Computed values

Sn2PtSe4S2 (C2/m)
functional: rev-vdW-DF2
energy of mixing from Sn2PtS6 and Sn2PtSe6 in the C2/m structure: 25.25 meV/atom

Ta5Mo (Cmmm), (010) surface, 13.8 Å film
functional: N12
work function: 4.5 eV

BiBr3 (P21/c), 2D sheet, 2L
functional: r2SCAN+D3(BJ)
cleavage energy: 0.2 J/m²

Ni2GaS3 (Cc), (010) surface plane, 5.4-Å-thick slab
functional: HSE06
density of states within about 0.2 eV of the Fermi level: 0.604 states/eV per atom